First-principles data

According to hybrid DFT (HSE06), Ge4SiSe6 (Cc) has a calculated Eg^dir of 1.87 eV.
According to DFT (r2SCAN), SmRuGe (P4/nmm) has a clean-limit London penetration depth (r2SCAN, with any spin-orbit correction) of 75 nm, a ξ0 (clean limit, r2SCAN + any SOC correction) of 468 nm, a λ⟨ω²⟩ (r2SCAN, with any SOC correction) of 117 meV² and an electron-phonon-coupling-weighted log-average phonon energy of 13.2 meV.
At the DFT-PBEsol level, Hf2TiO6 (P42/mnm) (compare: mixture) shows a band gap calculated with the PBEsol functional of 2.69 eV.
At the Boltzmann equation in r2SCAN+rVV10, with Bi's mass set to 74.9 level, In4BiP3 (Amm2) (temperature: 300, mass of: Bi, mass: 74.9) (remark: without scattering by electrons; metallic, and in good metals electrons carry most of the heat; the lattice part leaves out scattering by electrons, so may be too high) shows a directionally averaged κL at 300 K from the r2SCAN phonon BTE with one element's mass altered of 9.54 W m⁻¹ K⁻¹, a phonon thermal conductivity κph in the highest-κ direction at 300 K, from the Boltzmann equation with r2SCAN and a modified mass for one element of 11.54 W m⁻¹ K⁻¹, a minimum over directions of the lattice thermal conductivity κl at 300 K from r2SCAN Boltzmann transport with mass substitution on one element of 8.40 W m⁻¹ K⁻¹, a ratio of maximum to minimum directional lattice thermal conductivity at 300 K from the Boltzmann transport equation with r2SCAN and an altered atomic mass for one element of 1.37, a mean phonon thermal conductivity of the isotopically pure crystal at 300 K from the Boltzmann transport equation in r2SCAN, with the mass of one element altered of 9.56 W m⁻¹ K⁻¹ and a κL along a at 300 K (BTE, r2SCAN, one element's mass modified) of 11.54 W m⁻¹ K⁻¹.
At the G0W0@HSE06 (with r2SCAN's spin-orbit coupling added) level, Zn₃BeO₄ (I4̄2m) (start: HSE06) shows a smallest direct quasiparticle gap from G0W0 on top of HSE06, including SOC of 4.46 eV and a smallest vertical gap relative to the band gap Eg, both from HSE06-based G₀W₀ with spin-orbit effects included of 0.00 eV.
According to r2SCAN+U, MgCrVO₄ (Imma) has a lowest optical phonon frequency of -649 cm-1.
According to r2SCAN+rVV10, Sc₃SiSe₂ (C2/c) has a modulus of rigidity (G) of 59 GPa and an E-modulus of 144 GPa.
According to r2SCAN with the gap of HSE06, with independent particles, MgCd₂ZnTe₄ (I4̄2m) has an Im(ñ) of the film at 248 nm of 1.94 and a n (film, λ = 248 nm) of 3.18.
At the r2SCAN+rVV10 level, Cs₅Bi₂Sb₂ (C2/m) shows a magnetization M of 0.00 Bohr magnetons per atom.
At the DFT (r2SCAN) level, Sb₂O₂Se (I4/mmm) shows an average volume per atom of 17.0 Å³ per atom.
According to DFT (r2SCAN), Cu₂SnSe₂S (Cc) has an average volume per atom of 22.1 Å³ per atom.
According to a learned potential, harmonic, on a structure that the potential relaxed and DFT didn't, Ga₈Sb₇As (F4̄3m) has a MLIP-predicted lowest ω_opt(Γ) (< 0 if imaginary) of 45 cm-1, a maximum phonon frequency at Γ from a machine-learned interatomic potential (no NAC) of 236 cm-1, a phonon ω_min over cell-doubling q (ML potential, < 0 if imaginary) of 40 cm-1, a most negative phonon frequency (MLIP, 0 if no imaginary modes) of 0 cm-1, a highest phonon wavenumber calculated with a machine-learning force field of 245 cm-1 and an average phonon frequency from a machine-learning interatomic potential of 152 cm-1.